diffusion of the Ir self-interstitial along the Σ3 (112)[1-10] symmetric tilt grain boundary in CsCl-type IrAl
functional: r²SCAN
remark: not checked against measurements
migration barrier in the easiest direction minus the bulk's, plus the segregation energy: -2.05 eV